Calculated properties

HgMgSeTe in P4/mmm
functional: PET-OMat-S (machine-learned potential)
E$_{f}$: -0.47 eV/atom

KTlIn$_{2}$C$_{2}$ in P$\bar{6}$m2
functional: PBE
E$_{f}$: 0.81 eV/atom

LaPd$_{2}$Si in R$\bar{3}$m
functional: PET-OMat-S (machine-learned potential)
E$_{f}$: -0.84 eV/atom

SrVF5 in C2/c
functional: PBE+U
E$_{f}$: -3.69 eV/atom

CdAl in Fd$\bar{3}$m
functional: PBE
remark: doubtful: it includes the strain energy of another functional's geometry
E$_{f}$: 0.22 eV/atom

ScAlN$_{2}$ in P3m1
functional: PBE
E$_{f}$: -1.44 eV/atom

NiMo2 in I4/mmm
functional: PBEsol
E$_{f}$: 0.21 eV/atom

Sb$_{4}$NI in P3m1
functional: LDA
E$_{f}$: 0.21 eV/atom